Calculated properties

Sb₆Se₆Te₂S in Cm
functional: HSE06+D3
E_mix (ref. Sb₂Se₂Te and Sb₂Se₂S, both R3m): 0.377 meV atom⁻¹